formula	symmetry	case	functional	remark	substitution energy [eV]
La2C2N4O	C2/c	P substituting for O, 1 in 6	r2SCAN	-	7.3
In2AsSb	I-42d	P substituting for As, 1 in 8	PBEsol	-	0.0
Sn2AsTe	R-3m	I substituting for Te, 1 in 7	PET-MAD-S 1.6 (machine-learned potential)	-	-0.3
B8 BaO	-	Rb substituting for Ba, 1 in 18	r2SCAN+D3(BJ)	-	3.9
Ga2Te5	I4/m	Ag substituting for Ga, 1 in 8	r2SCAN+rVV10	doubtful: it includes the strain energy of another functional's geometry	2.0
MgLaRu2Ge2	P4mm	Ni substituting for Ru, 1 in 8	PET-OMat-S (machine-learned potential)	-	0.2
ScPd9Ag2	P4/mmm	Cd substituting for Ag, 1 in 8	r2SCAN	-	-1.0
In4Al2NP5	Pm	Ge substituting for Al (site 2 of 2), 1 in 4	r2SCAN	-	1.8
rock-salt ZrN	-	Se substituting for N, 1 in 27	r2SCAN	-	4.3
ScAlGe	P4/nmm	Hf substituting for Sc, 1 in 8	r2SCAN	-	0.3
Y4CoCu3	Pmm2	Fe substituting for Cu (site 3 of 3), 1 in 12	r2SCAN+rVV10	doubtful: it includes the strain energy of another functional's geometry	1.5
Ti6Al2N	P-3m1	Zn substituting for Al, 1 in 6	PBEsol	-	0.6
FeSi-type RuSi	P213	Te substituting for Si, 1 in 16	LDA	doubtful: it includes the strain energy of another functional's geometry	3.6
B8 AlAs	-	Se substituting for Al, 1 in 18	LDA	doubtful: it includes the strain energy of another functional's geometry	1.6
KNbO3	Amm2	Rb substituting for K, 1 in 6	PBEsol	-	0.4
PtPdSi	P4/nmm	In substituting for Si, 1 in 8	HSE06	-	0.4
Mg2Ga	P-62m	Li substituting for Mg (next to 6 Ga and 6 Mg), 1 in 24	PET-OMAD-S (machine-learned potential)	-	-0.3
HfTaC2	P3m1	Zr substituting for Hf (site 1 of 3), 1 in 9	r2SCAN	doubtful	0.3
Mg9InGa2	P4/mmm	Ge substituting for Ga, 1 in 8	r2SCAN+D3(BJ)-ATM	-	0.0
SrNiGe3	I4mm	Fe substituting for Ni, 1 in 5	r2SCAN	-	1.4
V2Ru3Fe3	R3m	Os substituting for Fe (next to 1 Fe, 7 Ru and 6 V), 1 in 12	r2SCAN	doubtful	1.7
Ga5PAs3Sb	R3m	Te substituting for As (site 1 of 3), 1 in 12	r2SCAN+rVV10	doubtful	1.0
La2PtAuZn4	Amm2	Cu substituting for Pt, 1 in 4	LDA	doubtful: it includes the strain energy of another functional's geometry	1.6
CoPdAu2In	P3m1	Hg substituting for In, 1 in 6	r2SCAN+rVV10	-	0.9
Ge11Si5	Cm	In substituting for Ge (site 8 of 11), 1 in 33	HSE06	doubtful: it includes the strain energy of another functional's geometry	1.2
Ti2InN	R3m	C substituting for N, 1 in 7	PBEsol	-	1.7
Sc2C	P-3m1	Co substituting for Sc, 1 in 18	vdW-DF2	-	1.4
L21 ZrAu2In	-	Cu substituting for Au, 1 in 16	PET-OMAD-S (machine-learned potential)	-	0.6
Y5Ir3	P63/mcm	Ta substituting for Y (14-fold site), 1 in 20	r2SCAN+SOC	doubtful: it includes the strain energy of another functional's geometry	0.8
Hf3Fe2In3	P31m	Ga substituting for In, 1 in 9	BLYP	doubtful: it includes the strain energy of another functional's geometry	-0.5
hP12-WB2	-	Ga substituting for W, 1 in 16	PET-OMat-S (machine-learned potential)	-	3.3
Mg2Sc6CO	Fm-3m	Zn substituting for Mg, 1 in 6	MACE-MPA-0 (machine-learned potential)	-	-0.6